{"formula": "wolframite-type ScTaO4", "sg": "P2/c", "case": "Ni dopant on a Ta site, sublattice concentration 1/4", "xc": "r²SCAN", "ΔE_sub [eV]": 10.76}
{"formula": "Pd2Ge", "sg": "I4/mmm", "case": "Bi dopant on a Ge site, sublattice concentration 1/8", "xc": "AM05", "remark": "doubtful: it includes the strain energy of another functional's geometry", "ΔE_sub [eV]": 1.57}
{"formula": "BeZn3Te4", "sg": "I-42m", "case": "As dopant on a Te site, sublattice concentration 1/16", "xc": "MACE-MPA-0 (machine-learned potential)", "ΔE_sub [eV]": 0.96}
{"formula": "Heusler TiCu2Al", "case": "Ca dopant on a Ti site, sublattice concentration 1/8", "xc": "PBEsol", "ΔE_sub [eV]": 0.72}
{"formula": "SnGe4Si", "sg": "P1", "case": "In dopant on a Sn site (next to 2 Ge and 2 Si), sublattice concentration 1/4", "xc": "rev-vdW-DF2", "remark": "doubtful: it includes the strain energy of another functional's geometry", "ΔE_sub [eV]": 0.41}
{"formula": "Fe4Al3Si", "sg": "P4/mmm", "case": "In dopant on an Al site (14-fold site), sublattice concentration 1/12", "xc": "TM", "remark": "doubtful: it includes the strain energy of another functional's geometry", "ΔE_sub [eV]": 1.94}
{"formula": "CuAl2-type Cr2B", "case": "Mn dopant on a Cr site, sublattice concentration 1/16", "xc": "PBEsol", "ΔE_sub [eV]": -0.14}
{"formula": "TaSe3", "sg": "P21/m", "case": "Sr substituting for Ta (site 1 of 2), 1 in 12", "xc": "HSE06", "remark": "doubtful: it includes the strain energy of another functional's geometry", "ΔE_sub [eV]": 0.78}
{"formula": "ZB GaAs", "case": "Br dopant on an As site, sublattice concentration 1/27", "xc": "r²SCAN", "remark": "doubtful", "ΔE_sub [eV]": 1.86}
{"formula": "CrNi7", "sg": "P4/mmm", "case": "vanadium dopant on a Cr site, sublattice concentration 1/4", "xc": "r²SCAN", "remark": "doubtful: it includes the strain energy of another functional's geometry", "ΔE_sub [eV]": -1.22}
{"formula": "tetragonal SrMoO4", "case": "Ag dopant on a Sr site, sublattice concentration 1/4", "xc": "LDA", "remark": "doubtful: it includes the strain energy of another functional's geometry", "ΔE_sub [eV]": 8.82}
{"formula": "Pb3Sn3SeTe5", "sg": "P2/m", "case": "In substituting for Pb (next to 6 Te), 1 in 6", "xc": "BEEF-vdW", "ΔE_sub [eV]": 0.43}
{"formula": "hexagonal GeO2", "case": "Ni dopant on a Ge site, sublattice concentration 1/9", "xc": "r²SCAN+rVV10", "ΔE_sub [eV]": 5.03}
{"formula": "Pd3As", "sg": "P1", "case": "P dopant on an As site, sublattice concentration 1/8", "xc": "HSE06", "ΔE_sub [eV]": -0.27}
{"formula": "tetragonal spinel CuCr2O4", "case": "Ni dopant on a Cu site, sublattice concentration 1/4", "xc": "PBEsol", "ΔE_sub [eV]": 0.81}
{"formula": "ordered In0.2Ga0.8As0.4Sb0.6", "sg": "R3m", "case": "Se dopant on a Sb site (site 3 of 3), sublattice concentration 1/9", "xc": "r²SCAN+SOC", "remark": "doubtful: it includes the strain energy of another functional's geometry", "ΔE_sub [eV]": 0.11}
{"formula": "RuAl2", "sg": "I4/mmm", "case": "Pt substituting for Al, 1 in 18", "xc": "SCAN", "remark": "doubtful: it includes the strain energy of another functional's geometry", "ΔE_sub [eV]": 0.00}
{"formula": "K2H2FeOF5", "sg": "C2/c", "case": "Ca dopant on a K site, sublattice concentration 1/8", "xc": "WC", "remark": "doubtful: it includes the strain energy of another functional's geometry", "ΔE_sub [eV]": -2.86}
{"formula": "Nb5Se4", "sg": "I4/m", "case": "Ti dopant on a Nb site (7-fold site), sublattice concentration 1/15", "xc": "SevenNet-l3i5 (machine-learned potential)", "ΔE_sub [eV]": -0.83}
{"formula": "Cs2In2As2O", "sg": "C2/m", "case": "Se substituting for As, 1 in 8", "xc": "PBEsol", "remark": "doubtful: the k-mesh, or the interpolation on it, may be too coarse", "ΔE_sub [eV]": -0.52}
{"formula": "GeP", "case": "O dopant on a P site in a sheet, sublattice concentration 1/18", "xc": "SevenNet-0+D3(BJ) (machine-learned potential)", "ΔE_sub [eV]": -1.67}
{"formula": "Sb4Te3", "sg": "R-3m", "case": "Se dopant on a Te site (3-fold site), sublattice concentration 1/12", "xc": "HSE06", "remark": "doubtful: it includes the strain energy of another functional's geometry", "ΔE_sub [eV]": -0.12}
{"formula": "HfZrSn", "sg": "P31m", "case": "Nb dopant on a Hf site, sublattice concentration 1/9", "xc": "r²SCAN", "ΔE_sub [eV]": 0.39}
{"formula": "CoPdGe4", "sg": "R-3m", "case": "Ir dopant on a Co site, sublattice concentration 1/4", "xc": "HSE06", "ΔE_sub [eV]": -0.93}
{"formula": "VNi3Se4", "sg": "P-43m", "case": "Mn dopant on a vanadium site, sublattice concentration 1/4", "xc": "r²SCAN+rVV10", "remark": "doubtful: the cells may be in different spin or electronic states, so their differences needn't come from the stated change", "ΔE_sub [eV]": 0.56}
{"formula": "Sr2ZnAl3", "sg": "Cm", "case": "Ba dopant on a Sr site (site 2 of 2), sublattice concentration 1/8", "xc": "SevenNet-0 (machine-learned potential)", "ΔE_sub [eV]": 0.11}
{"formula": "Ni8AgCu4Sn3", "sg": "Pmmm", "case": "Ga dopant on a Ni site (next to 2 Ag, 4 Cu, 4 Ni and 2 Sn), sublattice concentration 1/16", "xc": "HSE06", "remark": "doubtful: it includes the strain energy of another functional's geometry", "ΔE_sub [eV]": -0.13}
{"formula": "In7As2Sb5", "sg": "P1", "case": "Ga substituting for In (site 1 of 7), 1 in 14", "xc": "LDA", "remark": "doubtful: it includes the strain energy of another functional's geometry", "ΔE_sub [eV]": -0.07}
{"formula": "Ba2Cd", "sg": "I4/mmm", "case": "In dopant on a Cd site, sublattice concentration 1/9", "xc": "PET-OMat-S (machine-learned potential)", "ΔE_sub [eV]": -0.27}
{"formula": "chalcopyrite CuGaS2", "case": "Te dopant on a Cu site, sublattice concentration 1/8", "xc": "MACE-MPA-0 (machine-learned potential)", "ΔE_sub [eV]": 2.71}
{"formula": "ordered Mg0.25Hg0.25Zn0.5Te", "sg": "I-4", "case": "Ga dopant on a Zn site (site 1 of 2), sublattice concentration 1/8", "xc": "PET-OMat-S+D3(BJ) (machine-learned potential)", "ΔE_sub [eV]": 0.53}
{"formula": "HfGe2", "sg": "C2/c", "case": "Zr dopant on a Hf site, sublattice concentration 1/10", "xc": "r²SCAN+SOC", "remark": "doubtful: it includes the strain energy of another functional's geometry", "ΔE_sub [eV]": -0.46}